| Compound | Case | Method | Remark | Result |
|---|---|---|---|---|
| silicon (100)-(2×1) with a single hydrogen on each dimer atom | etch step (*Si)2SiF2 + HF(g) → (*Si)SiF3 + *SiH (HF breaking the Si-Si back bond; once the site has reacted with 1 HF), 1.18 nm² cell | r²SCAN+rVV10 | - | Si-F separation at the saddle point (bond formed in the reaction) 1.85 angstrom; Si-H separation at the saddle point (bond formed in the reaction) 1.81 angstrom; interatomic F-H distance in the activated complex (bond cleaved by the reaction) 1.15 angstrom; Si–Si distance at the saddle point, bond broken by the reaction 2.72 angstrom; lower bound on ν‡, the imaginary frequency at the saddle point 820 cm⁻¹ |
| Si0.5Ge0.5(100)-(2×1) with its dimer atoms each bearing one F | etch step (*Ge)2(*GeF)SiF + HF(g) → (*Ge)2SiF2 + *GeHF (HF breaking the Si-Ge dimer bond), at a site where one Si atom starts bonded to F at 1.59, Ge at 2.38, Ge at 2.39, Ge at 2.46 Å, 1.22 nm² cell | r²SCAN+rVV10 | one random arrangement of the alloy | Si-F separation at the saddle point (bond formed in the reaction) 1.92 angstrom; Ge-H separation at the saddle point (bond formed in the reaction) 2.17 angstrom; interatomic F-H distance in the activated complex (bond cleaved by the reaction) 0.99 angstrom; interatomic Si-Ge distance in the activated complex (bond cleaved by the reaction) 3.03 angstrom; lower bound on ν‡, the imaginary frequency at the saddle point 301 cm⁻¹ |